Formula; Space group; Functional; Result
C18H20N2O4S2; P-1; r²SCAN+rVV10; "energy above the convex hull 231 meV atom⁻¹; cohesive energy per atom 4.79 eV/atom; ρ_calc 1.52 g/cm^3"
BaVF5; C2/c; r²SCAN+U; "energy above the convex hull 62 meV atom⁻¹; ρ_calc 3.73 g/cm^3"